Calculated properties

r2SCAN+D3(BJ) gives Ga2AlNAs2 in P-3m1 (on the lattice of In2AlNAs2) a D(E) averaged from about 0.2 eV below to about 0.2 eV above E<sub>F</sub> of 0.386 states/eV per atom.
r²SCAN predicts that Ba4CoAu in C2/m (on the lattice of Ba4PtAu) (remark: doubtful: the average over energy may be far from the value at the Fermi level itself, and can even change the other way) has a D(E) averaged from about 0.2 eV below to about 0.2 eV above E<sub>F</sub> of 0.717 states/eV per atom.
LDA gives monoclinic AsAu<sub>3</sub>S<sub>2</sub>Se in Cm (remark: doubtful) a D(E) averaged from about 0.2 eV below to about 0.2 eV above E<sub>F</sub> of 0.089 states/eV per atom.
LDA predicts that orthorhombic intermetallic ZrTaPt<sub>8</sub> in Cmmm (remark: doubtful: the k-mesh, or the interpolation on it, may be too coarse) has a D(E) averaged from about 0.2 eV below to about 0.2 eV above E<sub>F</sub> of 1.179 states/eV per atom.
PBEsol predicts that orthorhombic magnesium aluminum silicide Mg<sub>2</sub>AlSi<sub>2</sub> in Immm (+1.6% uniaxial deformation along [010], cell otherwise fixed) has a D(E) averaged from about 0.2 eV below to about 0.2 eV above E<sub>F</sub> of 0.375 states/eV per atom, a strain-induced change in total energy of 2.137 meV atom⁻¹ and a tension-positive uniaxial stress of 2.204 GPa.
r²SCAN predicts that orthorhombic intermetallic MnFe<sub>3</sub>PtCo in Pmm2 has a D(E) averaged from about 0.2 eV below to about 0.2 eV above E<sub>F</sub> of 0.660 states/eV per atom, a degree of spin polarisation around E<sub>F</sub> of -56.70 % and a maximum local spin moment of 3.558 μ_B.
HISS predicts that cubic perovskite BaMoO<sub>3</sub> in Pm-3m has a D(E) averaged from about 0.2 eV below to about 0.2 eV above E<sub>F</sub> of 0.300 states/eV per atom.
LDA gives hexagonal intermetallic Hf<sub>3</sub>Sn in P6<sub>3</sub>/mmc a D(E) averaged from about 0.2 eV below to about 0.2 eV above E<sub>F</sub> of 0.767 states/eV per atom.